Calculated properties

With r2SCAN on r2SCAN+rVV10 geometries, we obtain for a free-standing (211) slab of antipolar orthorhombic (Pbca) ZrO2 with 5 cation layers (indexed on a 10.1 × 5.3 × 5.1 Å cell, with 4 × (O replaced by NH) on each face per 91 Å² cell) (remark: not checked against measurements; sensitive to the arrangement of H) a magnitude of the vacuum potential step across the slab of 0.00 eV.

With r2SCAN, we obtain for AlAs (#216) (in shear on (110) along [001], other stresses relaxed) (remark: not checked against measurements; the crystal gives way abruptly) a γ_eng at τ_peak of 29.8 %.

With HSE06 on r2SCAN geometries, we obtain for a Ga atom (bonded to 5 O; 3.18 Å from the defect) at interstitial H (charge +1; as a hydroxyl; nearest metals In at 2.5 Å, In at 2.6 Å, In at 2.8 Å, Ga at 2.8 Å and In at 3.1 Å) in indium gallium oxide (amorphous, 2 In per 1 Ga) (remark: such values missed their lab check; a learned potential made the glass) a ⁷¹Ga QCC (C_Q) of 16.8 MHz.

Calculations on gaseous SiCl3(NHMe) (name: trichloro(methylamino)silane) with binary-encounter-Bethe (BEB) theory on Hartree-Fock orbitals with an ωB97M-V threshold (remark: this method missed its lab check) yield a maximum total electron-impact ionization cross section of 16.2 Å².

Calculations on an O atom (bonded to 4 Zn; 3.20 Å from the defect) at an O vacancy holding one H (charge +1; as H on metal; the missing O was bonded to 4 Zn; nearest metals Zn at 1.6 Å, Zn at 2.0 Å, Zn at 2.1 Å, Zn at 2.9 Å and Zn at 3.5 Å) in gallium zinc oxide (amorphous, 1 Ga per 5 Zn) with HSE06 on r2SCAN geometries (remark: such values missed their lab check; a learned potential made the glass) yield a ¹⁷O quadrupole coupling C_Q (eQV_zz/h) of 1.33 MHz.

With r2SCAN+rVV10, we obtain for the etch step *Hf + *OH + HF(g) + HF(g) → *Hf-F + HF(g) + H2O(g) (HF turning OH into H2O, with a second HF as the proton's relay) on amorphous HfO2 (6.7 OH/nm²) (1.19 nm² cell) (remark: not checked against measurements; a better way to the gas may need less; no saddle was found; one patch of a glass that a learned potential made; the barrier from the intact adsorbed state is unknown) an overall barrier height with desorption, max(Ej − Ei) for state j after state i of 2.07 eV.

Calculations on Ge diffusion by exchange with a vacancy in B2Ta (#191) (on Ta's site, paired with a vacancy of Ta) with PBEsol on r2SCAN geometries (remark: not checked against measurements; activation energies built on it missed their lab check) yield a migration energy in the (001) plane of 4.88 eV, an upper bound on the 3D migration barrier of 8.37 eV and a highest saddle-point energy for solute jumps, relative to the most stable solute–vacancy pair of 0.95 eV.

Calculations on C on O's site near the interface of amorphous HfO2 on amorphous In3GaZn2O8 (2.5 Å into the amorphous In3GaZn2O8 from interface 1) with HISS (remark: one site in one model; a metastable level in HSE06; the glass itself may hold the carrier; includes a wider rearrangement of the stack; its depth differs with its charge; the same calculation in HSE06 missed its lab check) yield a (+3/+2) charge transition level above the VBM of amorphous In3GaZn2O8 of 2.39 eV.

With HSE06, we obtain for an Y dopant on a La site adjacent to a Hf dopant on a La site in hexagonal La2O3 (charge 0, spin 1/2, about C1 symmetry, nucleus: La with 7 O at 2.37 to 3.11 Å, 3.62 Å from the atom with the most spin) a Voronoi spin population of the atom of 0.130 electrons, a s-orbital spin population in the atom's PAW sphere of 0.002 electrons, a p-projected spin magnetization within the atom's PAW sphere of 0.005 electrons, an integrated d spin density inside the atomic PAW sphere of 0.050 electrons and a f-electron spin density integrated over the atomic PAW sphere of 0.013 electrons.

Calculations on SiH4 on Me-amd-precovered Ir(111) (2.5 Me-amd/nm²) (1.61 nm² cell, Me-amd: N,N'-dimethylacetamidinate) with optB88-vdW//rev-vdW-DF2 (remark: the same calculation in rev-vdW-DF2 missed its lab check on clean surfaces; a pose with a barely broken bond is lower; an adsorbed state may be short-lived; only a state on top of the layer, and a chemisorbed one may have been missed; it may split as it lands) yield an adsorption energy (negative values indicate binding) of -0.37 eV.

Calculations on interstitial Al in wurtzite AlN (P63mc) (net spin 1 μB at charge +2 and 0 μB at charge +1) with HISS (remark: one charge is never the lowest (negative U); such values missed their lab check) yield a vertical photoluminescence energy for electron capture at charge +2 of 1.20 eV, a vertical defect-to-conduction-band transition energy, initial charge +1 of 3.97 eV, a vertical transition energy for radiative hole capture, initial charge state +1 of 2.64 eV and a vertical hole photoionization energy of the defect in charge state +2 of 5.42 eV.

Calculations on the reaction O-H* + SbBr3 → O-SbBr2* + HBr (first ligand exchange) on hydroxylated α-cristobalite SiO2(101) with 4.9 single silanols per nm² (1.63 nm² cell) with rev-vdW-DF2//r2SCAN+rVV10 (remark: r2SCAN+rVV10 missed its lab check on barriers; a higher saddle may lie on the way) yield a forward reaction barrier from the adsorbed state of 0.80 eV, a ΔETS with reactants at infinite separation as reference of 0.17 eV, an Ea,rev (from adsorbed products) of 0.30 eV and an overall kinetic barrier for reaction and desorption (largest cumulative climb between any state and a later one) of 1.03 eV.